Calculated properties

With r2SCAN meta-GGA, we obtain for RuBa$_2$K$_3$O$_6$ (C2/m, No. 12) a shortest Ru–O bond length of 2.01 Å, a shortest K–O bond length of 2.62 Å and a shortest Ba–O bond length of 2.63 Å.
With r²SCAN+rVV10, we obtain for C$_{16}$H$_{12}$ClFO$_2$S (P$\bar{1}$, No. 2) a shortest C–H bond length of 1.08 Å, a shortest C–F bond length of 1.35 Å, a shortest C–O bond length of 1.36 Å, a minimum C–C interatomic distance of 1.38 Å, a shortest O–S bond length of 1.50 Å and a shortest C–Cl bond length of 1.74 Å.
Calculations on Sn$_4$BaSb$_2$ (R$\bar{3}$m, No. 166) with r²SCAN+rVV10 yield a shortest Sn–Sb bond length of 2.94 Å and a shortest Ba–Sb bond length of 3.54 Å.
With r2SCAN meta-GGA, we obtain for Rb2(AsF6)Br (C2/m) a shortest As–F bond length of 1.73 Å, a shortest Rb–F bond length of 2.96 Å and a shortest Rb–Br bond length of 3.58 Å.
Calculations on CuBa$_2$H$_5$ (I4mm, No. 107) with r2SCAN meta-GGA yield a shortest Cu–H bond length of 1.64 Å and a shortest Ba–H bond length of 2.72 Å.
With r2SCAN meta-GGA, we obtain for EuSb2O6 (#162) a shortest Sb–O bond length of 2.01 Å and a shortest Eu–O bond length of 2.51 Å.
With r²SCAN+rVV10, we obtain for ordered Mg$_{0.5}$Hg$_{0.5}$Se (Pmn2$_1$, No. 31) a shortest Mg–Se bond length of 2.56 Å and a shortest Hg–Se bond length of 2.65 Å.
With r2SCAN meta-GGA, we obtain for Ag$_2$AcGe$_2$ (I4/mmm, No. 139) a minimum Ge–Ge interatomic distance of 2.51 Å, a shortest Ag–Ge bond length of 2.69 Å and a shortest Ac–Ge bond length of 3.41 Å.
Calculations on YZr2In (Cmcm) with r2SCAN meta-GGA yield a minimum Zr–Zr interatomic distance of 3.08 Å, a shortest Zr–In bond length of 3.12 Å and a shortest Y–In bond length of 3.19 Å.
With r2SCAN meta-GGA, we obtain for Zn$_{17}$Nd$_2$ (R$\bar{3}$m, No. 166) a minimum Zn–Zn interatomic distance of 2.55 Å and a shortest Nd–Zn bond length of 3.11 Å.
With r²SCAN+rVV10, we obtain for RbKZn2AsP (P3m1) a shortest Zn–As bond length of 2.39 Å, a shortest Zn–P bond length of 2.39 Å, a shortest K–Zn bond length of 3.44 Å and a shortest Rb–P bond length of 3.58 Å.
Calculations on Au$_2$ZrMg (P4/mmm, No. 123) with r2SCAN meta-GGA yield a shortest Mg–Au bond length of 2.84 Å and a shortest Zr–Au bond length of 2.97 Å.
With r2SCAN meta-GGA, we obtain for LiMg(NH3)2(BH4)3 (P63/m) a shortest N–H bond length of 1.02 Å, a shortest B–H bond length of 1.22 Å, a shortest Li–H bond length of 1.98 Å and a shortest Mg–H bond length of 2.10 Å.
Calculations on L10 CrPt (P4/mmm) with r2SCAN meta-GGA yield a shortest Cr–Pt bond length of 2.72 Å.
With r²SCAN+U+rVV10, we obtain for Ti$_3$SIBr$_6$ (P3m1, No. 156) a shortest Ti–S bond length of 2.42 Å, a shortest Ti–Br bond length of 2.59 Å and a shortest Ti–I bond length of 2.90 Å.
With r2SCAN meta-GGA, we obtain for Au$_3$NbTi$_4$ (P4/mmm, No. 123) a shortest Ti–Nb bond length of 2.78 Å and a shortest Ti–Au bond length of 2.80 Å.
With r2SCAN meta-GGA, we obtain for WCa$_2$SrO$_6$ (R$\bar{3}$, No. 148) a shortest W–O bond length of 1.93 Å, a shortest Ca–O bond length of 2.31 Å and a shortest Sr–O bond length of 2.47 Å.
With r2SCAN meta-GGA, we obtain for Ti$_2$MgCaO$_6$ (R3, No. 146) a shortest Ti–O bond length of 1.86 Å, a shortest Mg–O bond length of 2.07 Å and a shortest Ca–O bond length of 2.26 Å.
Calculations on InK$_2$CsCl$_6$ (R3, No. 146) with r²SCAN+rVV10 yield a shortest In–Cl bond length of 2.53 Å, a shortest K–Cl bond length of 3.03 Å and a shortest Cs–Cl bond length of 3.29 Å.
With r2SCAN meta-GGA, we obtain for V$_2$CsTeO$_8$ (P$\bar{3}$, No. 147) a shortest V–O bond length of 1.61 Å, a shortest Te–O bond length of 1.99 Å and a shortest Cs–O bond length of 3.22 Å.
Calculations on CrMnAl (P3m1) with r2SCAN meta-GGA yield a shortest Cr–Mn bond length of 2.52 Å and a minimum Al–Al interatomic distance of 2.67 Å.
Calculations on AuSiTe (Pnma, No. 62) with r²SCAN+rVV10 yield a shortest Au–Si bond length of 2.40 Å and a shortest Si–Te bond length of 2.52 Å.
With r2SCAN meta-GGA, we obtain for Sn$_3$Y$_{10}$Te$_3$ (P$\bar{6}$2m, No. 189) a shortest Y–Te bond length of 3.06 Å, a shortest Y–Sn bond length of 3.07 Å and a minimum Y–Y interatomic distance of 3.16 Å.
With r²SCAN+rVV10, we obtain for C$_{14}$H$_{16}$CuN$_4$O$_5$ (P$\bar{1}$, No. 2) a shortest N–H bond length of 1.01 Å, a shortest H–C bond length of 1.08 Å, a shortest C–O bond length of 1.26 Å, a shortest N–C bond length of 1.32 Å, a minimum C–C interatomic distance of 1.38 Å and a shortest Cu–O bond length of 1.96 Å.